DFT results

According to PBEsol, Cr2InB2 (Cmmm, #65) has a polycrystalline transverse sound velocity of 3.586 km s⁻¹ and a ΘD (elastic) of 542.6 K.
At the AM05 level, MgHfRuRh (F-43m) shows an atomic volume of 15.6 Å^3/atom.